reaction Ru(C2H5)Cp(CO)2* → RuCp(CO)2* + C2H5* on Ru(0001) precovered with 1.3 (Cp) per nm², A = 1.59 nm² / harmonic transition-state theory on rev-vdW-DF2 (remark: this method missed its lab check on clean surfaces' barriers; may be too fast, as any rise to the separated fragments isn't counted) / log10(kf/s⁻¹) at 200 °C 8.9 / log10(kf/s⁻¹) at 300 °C 9.6 / log10(kf/s⁻¹) at 400 °C 10.0 / log₁₀ of the reaction probability per gas-surface collision at 300 °C, without blocking by the layer 0.0
substrate-free HfO2 film 5 cation layers thick, cut parallel to the (111) plane of the monoclinic P21/c crystal, each surface carrying 2 added H2O per 49 Å² / r²SCAN on r²SCAN+rVV10 geometries (remark: not checked against measurements) / E_form from bulk monoclinic P21/c and free molecular H2O at 0 K 114.2 meV per cation
H/Si(110) (H-capped everywhere but the reacting site), band of the Si-Si stretch of SiH2 bonded to two Si (mixed with the Si-Si stretch of SiH3 bonded to Si; motion of the slab's own bonds; one mode per cell) at the reacting site before the step Si2H5* → SiH* + SiH4(g) (at two bonded surface atoms (Si-Si2H5 and Si-H)), simulation cell of 1.3 nm² / rev-vdW-DF2 (remark: less sure, as it couples to atoms that were held) / harmonic vibrational frequency 446 1/cm
gaseous SiH3(NEt2)⁺, doublet, cation of: (diethylamino)silane / ωB97X-D3(BJ) / ZPE 4.493 eV
trigonal SiO2 [No. 152], low-quartz structure, stretched by the same strain along both in-plane axes of (10-10), thickness free to change / r2SCAN / interatomic distance of the most elongated Si-O neighbor pair at 6% applied biaxial strain 1.630 angstrom / interatomic distance of the most elongated Si-O neighbor pair at 6.2% applied biaxial strain 1.633 angstrom / interatomic distance of the most elongated Si-O neighbor pair at 6.5% applied biaxial strain 1.635 angstrom / interatomic distance of the most elongated Si-O neighbor pair at 7% applied biaxial strain 1.639 angstrom / interatomic distance of the most elongated Si-O neighbor pair at 8% applied biaxial strain 1.647 angstrom / interatomic distance of the most elongated Si-O neighbor pair at 10% applied biaxial strain 1.665 angstrom
one Hf atom on free-standing pristine hexagonal bilayer SiO2 / r²SCAN+rVV10 (remark: this method missed its lab check) / transition-state energy for penetration relative to the free atom 0.60 eV / saddle-point energy for Hf permeation through the sheet, relative to bulk Hf 7.29 eV
gallium zinc oxide (amorphous, 1 Ga per 2 Zn), O atom (bonded to 1 Ga and 3 Zn; 2.92 Å from the defect) at an O vacancy (charge 0; the missing O was bonded to 2 Ga and 1 Zn; nearest metals Ga at 1.6 Å, Ga at 1.6 Å, Zn at 2.9 Å, Zn at 3.4 Å and Zn at 3.4 Å) / LAK on r²SCAN geometries (remark: such values missed their lab check; a learned potential made the glass; includes a lasting rearrangement of the glass) / ¹⁷O QCC (C_Q) 2.38 MHz
amorphous In-Ga-Zn-O (In:Ga:Zn = 2:1:3), O atom (bonded to 1 Ga and 3 Zn; to 1 In, 1 Ga and 2 Zn without the defect; 3.63 Å from the defect) at interstitial H (charge -1; as H on metal; nearest metals In at 1.8 Å, In at 2.5 Å, In at 2.9 Å, In at 3.2 Å and Zn at 3.3 Å) / r2SCAN (remark: such values missed their lab check; a learned potential made the glass; usually not the lowest form at this charge; the sign means little, as η is near 1) / ¹⁷O QCC (C_Q) 1.72 MHz / η (EFG) 0.97